Computed values

ωB97M-V//ωB97X-D3(BJ) gives the OH⁻ + GaF2 fragmentation channel of gas-phase GaF2(OH)⁻ (remark: not checked against measurements) a dissociation energy at 0 K of 3.85 eV.